Simulation summary

According to PBEsol+DMFT, a neutral vacancy on the vanadium sublattice (v(V)) (site 2 of 2) in MoNbTe8V2 [Pmm2] (cell size N_atoms = 24) has a largest long-lived d-shell local moment in the paramagnetic state of 0.524 μ_B and a maximum short-time (τ = 0) d-shell moment of 1.961 μ_B.
According to PBEsol+DMFT, Os incorporated on the Fe sublattice (OsFe) in AlCCrFe2 [P4/mmm] (1-in-12 replacement) has a largest long-lived d-shell local moment in the paramagnetic state of 1.341 μ_B and a maximum short-time (τ = 0) d-shell moment of 2.335 μ_B.